DFT results

## InSc₂N₃ (#12), (100) face, 20.4 Å slab
PBE results
EA: 3.12 eV

## AlInSc₂N₄ (#12), (010) face, 7.9 Å slab
PBE results
EA: 3.35 eV

## SnSi₂Ge₃ (#119), (100) face, 8.1 Å film with H-terminated surfaces
PBE results
EA: 3.38 eV

## Bi3SbTeSe5, sheet
HSE06 results
EA: 4.82 eV

## PtSnTiSe₆ (#8), nanosheet, 3-layer
PBE results
EA: 4.89 eV

## SnGe₄S₇Se₃, nanosheet
PBE results
remark: doubtful
EA: 5.63 eV

## GaS (R-3m), sheet, 3 layers
r2SCAN+D3(BJ) results
EA: 3.64 eV

## Zn₂SeTe (#31), (100) face, 8.3 Å slab
HSE06@PBE results
EA: 3.11 eV

## ZnHgS₂ (#156), (112̄0) face, 6.0 Å slab
HSE06@PBE results
EA: 4.01 eV

## CdPbSeTe (P3m1), (11-20) surface, 11.6 Å film
optB88-vdW results
EA: 3.88 eV

## Cd₂SeTe (#156), (112̄0) face, 11.0 Å slab
r2SCAN+D3(BJ) results
EA: 3.87 eV

## zinc-blende indium phosphide (#216), (110) face, 22.9 Å slab
PBE results
EA: 4.21 eV
experiment: electron affinity = 4.38 eV (single crystal, (110) face, photoelectric threshold minus gap)

## wurtzite gallium arsenide (#186), (112̄0) face, 6.0 Å slab
PBE+D4 results
EA: 4.29 eV
experiment: GaAs (F-43m): electron affinity = 4 eV

## Ge₂SSe (#26), nanosheet, 2-layer
rev-vdW-DF2 results
remark: doubtful
EA: 3.64 eV

## AlScN₂ (#166), (112̄0) face, 9.1 Å slab
optB88-vdW results
EA: 3.11 eV

## GaInSSe (#160), nanosheet, 4-layer
r2SCAN+D4 results
remark: doubtful
EA: 4.49 eV